{"compound": "tetragonal TiRb3OF5", "space_group": "I4mm", "method": "r²SCAN", "electron mass (in the ab plane) [m_e]": 14}
{"compound": "orthorhombic TaLiO3", "space_group": "Cmcm", "method": "r²SCAN", "electron mass (along b) [m_e]": 0.36, "electron mass (along c) [m_e]": 0.41, "electron mass (along a) [m_e]": 8.6}
{"compound": "trigonal ULi2Cs3Br9", "space_group": "P-3m1", "method": "r2SCAN+U", "electron mass (in the ab plane) [m_e]": 6.4, "electron mass (along c) [m_e]": 21}
{"compound": "orthorhombic MgP4O11", "space_group": "Cmce", "method": "r²SCAN", "electron mass (along a) [m_e]": 0.53, "electron mass (along c) [m_e]": 0.57, "electron mass (along b) [m_e]": 0.62}
{"compound": "monoclinic C16H14CuO6", "space_group": "P21/c", "method": "r2SCAN+rVV10", "electron mass (along b) [m_e]": 22}
{"compound": "triclinic C13H22N2O2", "space_group": "P-1", "method": "r2SCAN+rVV10", "electron mass (at 14° from b) [m_e]": 1.4, "electron mass (at 15° from the normal to the bc plane) [m_e]": 6.6}
{"compound": "orthorhombic Bi2PtKCs", "space_group": "Pmma", "method": "r2SCAN+rVV10", "electron mass (along b) [m_e]": 0.11, "electron mass (along c) [m_e]": 1.1, "electron mass (along a) [m_e]": 1.1}
{"compound": "triclinic WFeSr2O6", "space_group": "P-1", "method": "r2SCAN+U", "electron mass (at 2° from a) [m_e]": 0.98, "electron mass (at 7° from [01−1]) [m_e]": 3.2, "electron mass (at 28° from [1−1−1]) [m_e]": 14}
{"compound": "trigonal Mg12Ba2Si7", "space_group": "P-3", "method": "r²SCAN", "electron mass (in the ab plane) [m_e]": 0.62, "electron mass (along c) [m_e]": 0.40}
{"compound": "RbK4CuO2Se", "space_group": "P4/mmm", "method": "r2SCAN+rVV10", "electron mass (in the ab plane) [m_e]": 1.4, "electron mass (along c) [m_e]": 1.0}
{"compound": "triclinic SrNpO8Se2", "space_group": "P-1", "method": "r²SCAN", "electron mass (along b) [m_e]": 7.7}
{"compound": "triclinic C8H8Cl2CuNO2", "space_group": "P-1", "method": "r2SCAN+rVV10", "electron mass (at 5° from [01−1]) [m_e]": 2.5, "electron mass (at 2° from a) [m_e]": 3.0, "electron mass (at 15° from [1−1−1]) [m_e]": 28}
{"compound": "tetragonal GaSr2SbO6", "space_group": "I4/m", "method": "r²SCAN", "electron mass (in the ab plane) [m_e]": 0.32, "electron mass (along c) [m_e]": 0.28}
{"compound": "monoclinic SnGa4Te7", "space_group": "Pc", "method": "r2SCAN+rVV10", "electron mass (along b) [m_e]": 0.28, "electron mass (at 3° from a) [m_e]": 0.42, "electron mass (at 3° from the normal to the ab plane) [m_e]": 0.65}
{"compound": "triclinic C14H10N2O4S", "space_group": "P-1", "method": "r2SCAN+rVV10", "electron mass (at 15° from the normal to the ac plane) [m_e]": 15, "electron mass (at 6° from a) [m_e]": 48}
{"compound": "Cs3RbHg2Sn2", "space_group": "Pm", "method": "r²SCAN", "electron mass (at 11° from [10−1]) [m_e]": 0.51, "electron mass (at 8° from [101]) [m_e]": 0.96, "electron mass (along b) [m_e]": 1.1}